Formula, Symmetry, Method, V/N [Å³/atom]
trigonal ZrPtSSe3, P3m1, HSE06+D3(BJ), 21.3
monoclinic Zn6Te5S, Cm, HSE06+D3(BJ), 25.4